Calculated properties

According to rVV10, Sc2BiSbS6 (Cm) (on the lattice of Sc2BiSbSe6) has a mean electron mass of 0.52 m_e. According to rSCAN, PbHgMg$_{4}$Se$_{4}$Te$_{2}$ (Cm) (+3% (010) biaxial strain, out-of-plane dimension fixed) has a mean electron mass of 0.26 m_e. According to LDA, NbAl$_{3}$O$_{7}$ (Pnma) (remark: doubtful) has a mean electron mass of 3.00 m_e. According to PBEsol, GaInRb$_{2}$As$_{2}$O (Cm) has a mean electron mass of 0.14 m_e. According to r2SCAN, Al$_{2}$ZnO$_{4}$ spinel (Fd-3m) ((111) plane strained biaxially by +3.6%) has a mean electron mass of 0.35 m_e. At the HSE06+D3 level, Sc$_{2}$Te$_{2}$ClBr (Cm) (remark: doubtful) shows a mean electron mass of 1.34 m_e. At the WC level, AgCuBi$_{2}$O$_{4}$ (P-6m2) (in the Y$_{2}$CuAgO$_{4}$ lattice) (remark: doubtful: the gap is so narrow that the bands may be inverted) shows a mean electron mass of 0.38 m_e. According to r2SCAN, thiogallate-type Al$_{2}$CdSe$_{4}$ ((001) plane strained biaxially by +0.8%) has a mean electron mass of 0.21 m_e. According to rMGGAC, Zn$_{3}$MgSTe$_{3}$ (R3m) has a mean electron mass of 0.27 m_e. At the PBEsol level, Sb2SO6 (Ccce) shows a mean electron mass of 0.65 m_e. According to LAK, Bi6O8Te (R-3) has a mean electron mass of 0.59 m_e. At the r2SCAN level, PtSeBr (C2/m) shows a mean electron mass of 0.47 m_e. At the PBEsol level, CdZnSe$_{4}$ (P2$_{1}$/c) (shear strain of +2.25% between the [001] and [010] directions) (remark: doubtful) shows a mean electron mass of 0.28 m_e. At the PBEsol level, alpha-Si$_{3}$N$_{4}$ (P31c) shows a mean electron mass of 0.69 m_e. Experiment gives Si3N4 (amorphous) an electron mass of 0.5 m_e (film, approximate value). At the MS1 level, SnGeSi4 (Cm) (remark: doubtful) shows a mean electron mass of 0.27 m_e. At the SOGGA level, RaAs2O6 (P-31m) (+2.4% uniaxial strain along [1-100], other dimensions held) shows a mean electron mass of 0.40 m_e. According to r2SCAN, La2FeAlO6 (C2/m) (remark: doubtful) has a mean electron mass of 2.37 m_e. At the PBEsol level, Bi2Si3O9 (P63/m) (at 8 GPa) shows a mean electron mass of 1.11 m_e. At the r2SCAN level, Cd$_{7}$MgSeTe$_{7}$ (Pmm2) shows a mean electron mass of 0.11 m_e. At the PBEsol+D3(BJ) level, C17H15NO4 (P1) shows a mean electron mass of 4.71 m_e. At the MS1 level, CaTe$_{2}$O$_{5}$ (C2/c) shows a mean electron mass of 0.92 m_e. According to PBEsol, Li$_{2}$O (Pnma) (+1.5% [001] uniaxial strain, lateral dimensions fixed) (remark: doubtful: the differences between the cells may be largely numerical noise or rounding) has a mean electron mass of 0.79 m_e. According to PBEsol+D3, wurtzite CuH ((0001) plane strained biaxially by +2.4%) has a mean electron mass of 0.16 m_e. According to r2SCAN+D3(BJ), InSe (C2/m) (-1.5% (100) biaxial strain, out-of-plane dimension fixed) (remark: doubtful: it relaxed to a cell whose proportions differ from the given one's by over 8%) has a mean electron mass of 0.26 m_e. Measurements on unstrained InSe (phase not stated) find an electron mass of 0.143 m_e.